First-principles data

PBE0 gives C3H8ClNO4 [#14] a computed direct gap E_g,dir of 9.133 eV.